First-principles data

compound; symmetry; system; functional; remark; result
Rb₁₂HgU₅Br₃₆; P-1; -; r²SCAN+U; -; enthalpy of formation -1.72 eV/atom
Au₄Hg₂Cd₃; I4/mmm; -; r2SCAN; -; V/N 19.7 Å^3/atom
Si₃₃C₃₁; P-43m; -; r2SCAN; -; B0 219 GPa
Pb₂YSbO₆; C2/c; -; r2SCAN; -; net magnetization 0.00 μB per atom
IrCu₃; P6₃/mcm; -; r2SCAN; the magnetic order is undecided; "maximum local magnetic moment 0.31 μB; magnetic polarization J 0.00 T; magnitude of the spin polarization at the Fermi level 0.00 %; energy advantage of parallel spin alignment over the best alternative arrangement -1 meV per magnetic atom"
Mg₅Ta₄O₁₅; P3c1; -; HSE06; -; net magnetization 0.00 μB per atom
half-Heusler ZrRuSb; -; neutral Sb vacancy (V_Sb), Sb-rich regime; r2SCAN; -; defect formation energy 2.89 eV
CaGd₂Al₄SiO₁₂; I4₁/acd; -; r2SCAN; -; enthalpy of formation -3.45 eV/atom
HfTa₂C(10-17) surface; R-3m; -; r2SCAN; -; work function Φ 3.77 eV
BaSrSiO₄; P2₁2₁2₁; -; r2SCAN; -; V/N 14.8 Å^3/atom
BaAl2Si2O8; P-3; -; HSE06; -; calculated band-gap energy 6.72 eV
CaYCuAs₂; P6₃mc; -; HSE06; -; "calculated direct band gap 1.45 eV; calculated band gap in the presence of spin-orbit coupling 0.19 eV"
In4AlAs5; R3m; -; HSE06; -; net magnetization 0.00 μB per atom
Ba3B2Te6; R-3c; -; HSE06; -; enthalpy of formation -0.94 eV/atom
Rb₂Na₁₂Sr₃Te₁₀; R-3m; -; vdW-DF-cx; -; net magnetization 0.00 μB per atom
Ba₄Pt₂Se; R-3m; -; r²SCAN+rVV10; -; enthalpy of formation -1.15 eV/atom
Sr₂Ca₇N₆; Cm; -; r2SCAN; -; calculated band-gap energy 1.74 eV
La₂SiC; Cmcm; -; r2SCAN; -; net magnetization 0.00 μB per atom
Sr2Ca2YbC3P2; Pnma; -; r2SCAN; -; calculated direct band gap 0.48 eV
MnV3O7; Pnma; -; r²SCAN+U; -; B0 81 GPa
Ba₄CaO₄; I4/m; -; r2SCAN; -; "shear elastic modulus 29 GPa; E-modulus 70 GPa"
Zn₂InGa₂As₃Te₂; C2; -; r²SCAN+rVV10; -; "ionisation energy of a hydrogen-like donor 5.2 meV; donor Bohr radius 106.0 Å; total (electronic + ionic) dielectric constant ε0 for screening of a point charge 13.1"
CaEr₃Co₇Si₇; P4/nmm; -; r2SCAN; -; V/N 14.9 Å^3/atom
MgGe₃₀TcTe₃₂; Cm; -; r²SCAN+rVV10; -; enthalpy of formation -0.04 eV/atom